Compound	Theory	Remark	Result
cubic MgO(100) on a trigonal Li2CeN2(0001) substrate	r2SCAN+rVV10 with HSE06 band edges	-	E_v(film) - E_v(substrate) -2.19 eV; E_c(film) - E_c(substrate) 1.83 eV
cubic Pd3Sn(111) on rhombohedral Ge4As2Te7(0001)	r2SCAN+rVV10	this method failed a lab check: work of separation	interfacial work of separation 1.09 J m-2
Fm-3m Au(111) on Fm-3m Cu(111)	r2SCAN+rVV10	-	interfacial work of separation 2.87 J m-2; minimum atom–atom distance between film and substrate 2.49 Å; contact potential V_c 0.34 eV
NiSb/6H-SiC(000-1) metal-semiconductor junction	r2SCAN meta-GGA	-	interfacial energy 1.51 J m-2
tetragonal In(101) on trigonal NiTe2(0001)	r2SCAN+rVV10	-	interfacial work of separation 0.81 J m-2; minimum atom–atom distance between film and substrate 3.08 Å; contact potential V_c -0.69 eV
crystalline Mo3AlN4/amorphous Al2O3 interface, interfacial oxygen 2 nm⁻²	r2SCAN meta-GGA	a learned potential made the glass	separated-electrode WF 4.794 eV; work of separation with slabs frozen at the interface geometry 2.945 J m-2
monoclinic Ta2Te3(20-1) on cubic YN(100)	r2SCAN+rVV10	-	minimum atom–atom distance between film and substrate 3.16 Å; interface dipole Δ 1.19 eV
cubic YSb(100)/tetragonal SnO(001) interface	r2SCAN+rVV10 with HSE06 band edges	this method failed a lab check: a barrier's change between two metals on one substrate	barrier height Φ_Bn -0.15 eV; barrier height Φ_Bp 0.39 eV